Calculated properties

Formula  Space group  Functional  Result
LiPd₄Au₄  I4/mmm  DFT (r2SCAN)  shear modulus 41 GPa; Young's modulus 113 GPa
Al4SnSb2Te  I-42m  the study of doping limits (r2SCAN, against HSE06's band edges)  n-type doping limit below the CBM 0.78 eV; p-type Fermi-level pinning energy above the valence-band maximum 0.72 eV